inverse trirutile Cr₂WO₆ by BEEF-vdW (remark: not the ground state) => net magnetization 0.7 Bohr magnetons per atom
Ga₃NPSb (P3m1, No. 156) by r2SCAN+SOC => atomic volume 20 A^3/atom
ordered GaTe₀.₅Se₀.₅ (Pnma, No. 62), freestanding sheet, layer count 2 by PBEsol+D3 => conduction band minimum below the vacuum level 4.0 eV
ordered Ba₀.₅Ca₀.₅Te₂(100) surface (P4/nbm, No. 125), d_slab = 13.8 Å by r2SCAN+D3(BJ)-ATM => surface energy 0.5 J m⁻²